First-principles data

DFT-HSE06 run on BaPd5 [No. 191], r2SCAN structure finished: ballistic conductance per area (across the (0001) plane) = 0.701 ×10¹⁵ S/m², ballistic conductance per area (across the (10-10) plane) = 0.464 ×10¹⁵ S/m², ballistic conductance per area (across the (11-20) plane) = 0.463 ×10¹⁵ S/m², ballistic conductance per area (across the (10-11) plane) = 0.669 ×10¹⁵ S/m²